crystal	space group	system	functional	remark	result
Ge2MoSi4Ti2	No. 21	-	GGA-PBEsol	-	lowest Γ-point phonon frequency excluding acoustic modes (imaginary reported as negative) 126.0 cm^-1
C5NbZr5	No. 12	(100) surface, 9.8 Å thick layer	r²SCAN	-	theoretical E_gap 0.00 eV
HfMo2Si8W	No. 65	neutral point defect V_Si (next to 2 Hf, 1 Mo, 9 Si and 2 W), 24-atom cell, μi = μi(pure element)	BLYP	doubtful: it includes the strain energy of another functional's geometry	E_form 1.20 eV
Ag5Al3	No. 8	neutral point defect V_Ag (site 1 of 4), calculated in a cell of 32 atoms	SG4	-	average DOS within approximately ±0.4 eV of the Fermi level 0.266 states/eV per atom
Cs2LiCrBr6	P-3m1	(10-10) surface, 12.9 Å film	vdW-DF2	-	largest on-site spin moment 2.848 Bohr magnetons
BiO5RbSr2	No. 71	point defect N_O (6-fold site), 1 in every 20 substituted	r²SCAN+D3(BJ)-ATM	doubtful: it includes the strain energy of another functional's geometry	substitution energy 5.09 eV
AsBa4Cd2P3	No. 8	-	r²SCAN	-	ΔEf -1.05 eV per atom
Cd7HgS4Se4	No. 1	-	DFT-LDA	-	theoretical largest energy gap near the Fermi level 0.364 eV; theoretical energy of the lowest unoccupied state relative to the highest occupied state 0.364 eV
Cu3BiSe4	Pmn21	(110) surface, 10.4 Å film	MS-PBEl	-	workfunction 4.86 eV
Cu2Y3Zn4	No. 12	-	MACE-MPA-0 (machine-learned potential)	-	V/N 19.9 Å³/atom
NbVW2Si2C6	Cm	-	BEEF-vdW	-	average DOS within approximately ±0.4 eV of the Fermi level 0.380 states/eV per atom
CoGa2Ru	No. 225	(110) surface, 10.3 Å thick layer	GGA-PBEsol	-	theoretical E_gap 0.00 eV
MoNiAl10	R-3	Co substituting for Ni, 1 in 4	HSEsol	-	average DOS within approximately ±0.4 eV of the Fermi level 0.377 states/eV per atom
cinnabar-type mercuric oxide	-	point defect Ir_Hg, 8.33% Ir-doped	DFT-LDA	-	cell spin magnetic moment 1.097 Bohr magnetons; largest on-site spin moment 0.737 Bohr magnetons
ScTi3	No. 59	neutral point defect V_Ti (site 1 of 2), calculated in a cell of 32 atoms	r²SCAN	-	average DOS within approximately ±0.4 eV of the Fermi level 1.238 states/eV per atom
Hg2LaPd2	No. 69	-	HSE	-	V/N 22.6 Å³/atom